Computed values

G0W0+BSE run on NaBO2 (Cc) finished: binding energy E_bind of the lowest momentum-direct exciton = 1.486 eV, lowest bright exciton energy = 5.784 eV, n at 589 nm including e–h interaction = 1.506; vs lab value: NaBO2 (R-3c): refractive index 1.57 (at 589 nm, middle principal value)
HSE06 run on chalcopyrite ZnSnP2 (I-42d), uniaxial strain ε = -0.8% along [001] finished: calculated band-gap energy = 1.67 eV; vs lab value: unstrained ZnSnP2 (I-42d): band gap 1.45 eV (298 K)